DFT results

r²SCAN with HSE06 band edges gives S<sub>Cl</sub> in orthorhombic Sm(SeO<sub>3</sub>)Cl in Pnma a zero phonon line (electron capture at charge 0) of 3.45 eV, a relaxation energy (electron capture at charge 0) of 0.89 eV, a mean phonon energy (electron capture at charge 0) of 38 meV, a lower bound on the Huang Rhys factor (electron capture at charge 0) of 23.5, a classical barrier to nonradiative capture (electron capture at charge 0) of 1.84 eV and an emission peak if radiative (electron capture at charge 0) of 2.56 eV.
DFT-r2SCAN predicts that a tetragonal SrCoZn<sub>2</sub>Ga(001) slab in P4/mmm (half a plane of SrGa termination above CoZn<sub>2</sub>) has a tensile surface stress averaged over directions of 1.6 N/m.
r²SCAN+U predicts that Va<sub>B</sub>[0] in monoclinic MnBO<sub>3</sub> in C2/c (in the boron-rich limit) has a formation energy of 8.71 eV.
DFT-r2SCAN predicts that a triclinic La<sub>5</sub>Gd<sub>3</sub>O<sub>12</sub>(010) slab in P1 (Gd termination above 2 O, from the bulk band edges) has an electron affinity of 0.43 eV.